{"formula": "TaNiP", "sg": "Pnma", "case": "(100) surface, ending in Ta over Ni", "xc": "DFT (r2SCAN)", "outward relaxation of surface Ta atoms relative to the slab center [Å]": -0.46}
{"formula": "SmPtSn(100) surface", "sg": "Pnma", "case": "outermost layer Sm, subsurface Sn", "xc": "DFT (r2SCAN)", "outward relaxation of surface Sm atoms relative to the slab center [Å]": -0.36}
{"formula": "fenaksite (KNaFeSi4O10)", "case": "(001)-oriented surface, outermost layer O, subsurface O and NaFe", "xc": "r2SCAN+U", "outward relaxation of surface O atoms relative to the slab center [Å]": -0.17}
{"formula": "K2Be(SeO4)2·2H2O", "sg": "P21/c", "case": "(011) surface, ending in OH over O", "xc": "DFT (r2SCAN)", "outward relaxation of surface H atoms relative to the slab center [Å]": -0.48, "outward relaxation of surface O atoms relative to the slab center [Å]": -0.16}
{"formula": "kermesite (antimony oxysulfide)", "case": "(1-10)-oriented surface, outermost layer S, subsurface half a plane of Sb, SbO and S", "xc": "r2SCAN+rVV10", "outward relaxation of surface S atoms relative to the slab center [Å]": -0.04}
{"formula": "CeMnAsO(101) surface", "sg": "P4/nmm", "case": "outermost layer Ce, subsurface MnO", "xc": "DFT (r2SCAN)", "outward relaxation of surface Ce atoms relative to the slab center [Å]": -0.23}
{"formula": "divanadium pentoxide(001) surface", "sg": "Pnma", "case": "outermost layer V, subsurface 2 O (out of VO2), O, V (out of VO2) and 2 O", "xc": "r2SCAN+rVV10", "outward relaxation of surface V atoms relative to the slab center [Å]": -1.22}
{"formula": "Ti5CuSb2(110) surface", "sg": "I4/mcm", "case": "outermost layer half a plane of Ti2Sb2, subsurface 2 Ti", "xc": "DFT (r2SCAN)", "outward relaxation of surface Ti atoms relative to the slab center [Å]": -0.22, "outward relaxation of surface Sb atoms relative to the slab center [Å]": 0.07}
{"formula": "Ba5Hf4S13(001) surface", "sg": "I4/mmm", "case": "outermost layer S, subsurface Ba", "xc": "r2SCAN+rVV10", "outward relaxation of surface S atoms relative to the slab center [Å]": 0.01}
{"formula": "B2 NiGa(111) surface", "sg": "Pm-3m", "case": "outermost layer half a plane of Ni, subsurface Ga", "xc": "DFT (r2SCAN)", "outward relaxation of surface Ni atoms relative to the slab center [Å]": -0.39}
{"formula": "Y2RuZn4(001) surface", "sg": "P4/nmm", "case": "outermost layer half a plane of Y, subsurface Y", "xc": "DFT (r2SCAN)", "outward relaxation of surface Y atoms relative to the slab center [Å]": -0.04}
{"formula": "Ba4Bi3", "sg": "I-43d", "case": "(110) surface, ending in half a plane of Ba over Bi", "xc": "r2SCAN+rVV10", "outward relaxation of surface Ba atoms relative to the slab center [Å]": -0.41}
{"formula": "Ca2LuRuO6(10-1) surface", "sg": "P2_1/c", "case": "outermost layer O, subsurface O, O and Ca", "xc": "DFT (r2SCAN)", "outward relaxation of surface O atoms relative to the slab center [Å]": -0.27}
{"formula": "Mn2Sn3O8", "sg": "C2/m", "case": "(31-1) surface, ending in O over SnO2", "xc": "r2SCAN+U", "outward relaxation of surface O atoms relative to the slab center [Å]": 0.01}
{"formula": "BiIn2GaS6(20-1) surface", "sg": "P2_1/m", "case": "outermost layer S, subsurface BiS", "xc": "r2SCAN+rVV10", "outward relaxation of surface S atoms relative to the slab center [Å]": 0.02}
{"formula": "Ca10(PO4)6Te(01-11) surface", "sg": "P-3", "case": "outermost layer O, subsurface Ca and O", "xc": "DFT (r2SCAN)", "outward relaxation of surface O atoms relative to the slab center [Å]": 0.01}
{"formula": "Rb2Se2(10-10) surface", "sg": "P-62m", "case": "outermost layer Rb, subsurface 2 Se, Rb and Rb2Se2", "xc": "r2SCAN+rVV10", "outward relaxation of surface Rb atoms relative to the slab center [Å]": -0.08}
{"formula": "ZrSb2", "sg": "Pnnm", "case": "(110) surface, ending in half a plane of Sb over Sb", "xc": "DFT (r2SCAN)", "outward relaxation of surface Sb atoms relative to the slab center [Å]": 0.08}
{"formula": "CaY5Se6(131) surface", "sg": "C2/m", "case": "outermost layer CaY5Se6, subsurface CaY5Se6", "xc": "DFT (r2SCAN)", "outward relaxation of surface Y atoms relative to the slab center [Å]": -0.22, "outward relaxation of surface Ca atoms relative to the slab center [Å]": -0.04}
{"formula": "MgHg2CdSe4(102) surface", "sg": "I-42m", "case": "outermost layer MgHg2CdSe4, subsurface MgHg2CdSe4", "xc": "r2SCAN+rVV10", "outward relaxation of surface Se atoms relative to the slab center [Å]": 0.20, "outward relaxation of surface Mg atoms relative to the slab center [Å]": -0.53, "outward relaxation of surface Hg atoms relative to the slab center [Å]": -0.54, "outward relaxation of surface Cd atoms relative to the slab center [Å]": -0.57}
{"formula": "Zn4P6N12S(110) surface", "sg": "I-43m", "case": "outermost layer half a plane of P, subsurface 2 N", "xc": "DFT (r2SCAN)", "outward relaxation of surface P atoms relative to the slab center [Å]": 0.09}
{"formula": "palladium(II) oxide chloride(001) surface", "sg": "I4_1/amd", "case": "outermost layer half a plane of Pd, subsurface Cl", "xc": "DFT (r2SCAN)", "outward relaxation of surface Pd atoms relative to the slab center [Å]": -1.15}
{"formula": "selenious anhydride(011) surface", "sg": "P2_12_12_1", "case": "outermost layer O, subsurface Se, O and O", "xc": "r2SCAN+rVV10", "outward relaxation of surface O atoms relative to the slab center [Å]": 0.08}
{"formula": "Zr5Pb3O(0001) surface", "sg": "P6_3/mcm", "case": "outermost layer half a plane of Zr2O, subsurface Zr3Pb3", "xc": "DFT (r2SCAN)", "outward relaxation of surface Zr atoms relative to the slab center [Å]": -0.01, "outward relaxation of surface O atoms relative to the slab center [Å]": -0.78}
{"formula": "cobalt phosphoselenide(001) surface", "sg": "Pbca", "case": "outermost layer Se, subsurface Co", "xc": "DFT (r2SCAN)", "outward relaxation of surface Se atoms relative to the slab center [Å]": -0.05}
{"formula": "α-tellurium(IV) oxide(100) surface", "case": "outermost layer Te, subsurface O", "xc": "DFT (r2SCAN)", "outward relaxation of surface Te atoms relative to the slab center [Å]": -0.17}
{"formula": "ScInS3(010) surface", "sg": "Cmc2_1", "case": "outermost layer S, subsurface InS", "xc": "r2SCAN+rVV10", "outward relaxation of surface S atoms relative to the slab center [Å]": -0.02}
{"formula": "CaCu2P2(101) surface", "sg": "I4/mmm", "case": "outermost layer half a plane of Ca, subsurface Cu", "xc": "DFT (r2SCAN)", "outward relaxation of surface Ca atoms relative to the slab center [Å]": -0.30}
{"formula": "TiNbSbO6(010) surface", "sg": "P-1", "case": "outermost layer O, subsurface O and O", "xc": "DFT (r2SCAN)", "outward relaxation of surface O atoms relative to the slab center [Å]": 0.10}
{"formula": "zinc orthosilicate(011) surface", "sg": "Pbca", "case": "outermost layer SiO, subsurface O", "xc": "DFT (r2SCAN)", "outward relaxation of surface O atoms relative to the slab center [Å]": -0.10, "outward relaxation of surface Si atoms relative to the slab center [Å]": -0.83}
{"formula": "PrRu2P2(103) surface", "sg": "I4/mmm", "case": "outermost layer Ru, subsurface P", "xc": "DFT (r2SCAN)", "outward relaxation of surface Ru atoms relative to the slab center [Å]": -0.20}
{"formula": "Ba5Nb2O9(O2)", "sg": "C2/c", "case": "(11-1)-oriented surface, outermost layer O, subsurface Ba3O4", "xc": "DFT (r2SCAN)", "outward relaxation of surface O atoms relative to the slab center [Å]": -0.60}